| Formula | Case | Method | Remark | Bader charge of the reacting Cu atom at the transition state [e] | Bader charge of the reacting Ru atom at the transition state [e] | Bader charge of the reacting O atom at the transition state [e] |
|---|---|---|---|---|---|---|
| Cu(111) (clean surface) | reaction RuO4 → RuO3* + O* at a full inhibitor layer of octylphosphonic acid (bound by OctPO3H2 → PC8H18O3* + ½ H2; 5.4 per nm²), 1.48 nm² cell | r²SCAN+rVV10 | the inhibitors move aside, over an unknown barrier | 0.45 | 1.75 | -1.11 |